Within DFT-r2SCAN, a nitrogen-on-oxygen substitution (N<sub>O</sub>) (site 6 of 6) in monoclinic MnI<sub>2</sub>O<sub>6</sub> (P2<sub>1</sub>) (8.33% N substitution) (remark: not the ground state) is found to have a lattice constant a of 5.534 Å and a lattice constant c of 9.504 Å.
Within DFT-r2SCAN, CdHgTe2 (P3m1) is found to have a lattice constant a of 4.636 Å and a lattice constant c of 22.82 Å.